| Compound | Symmetry | Case | Method | Remark | ⁶⁷Zn Fermi contact parameter a [MHz] | Zn-67 anisotropic HFCC A_dip (A∥ = A_iso + 2A_dip) [MHz] |
|---|---|---|---|---|---|---|
| zinc(II) oxide | - | (Cu_Zn–V_Zn) defect complex, charge 0, spin 3/2, about C1 symmetry, nucleus: Zn with 4 O at 1.94 to 2.00 Å, 5.63 Å from the atom with the most spin | r²SCAN on HSE06 geometries | another electronic state than HSE06's; sensitive to the k-mesh; the isotropic part lacks core polarization | -6.17 | -0.64 |
| IGZO | P2/m, #10 | (Zn_Ga–Zn_Ga) defect complex, Ga and Zn ordered in rows, charge -1, spin 1/2, about Cs symmetry, nucleus: Zn with 4 O at 1.94 to 2.00 Å, 2.46 Å from the atom with the most spin | r²SCAN on HSE06 geometries | the isotropic part lacks core polarization | -26.7 | 5.06 |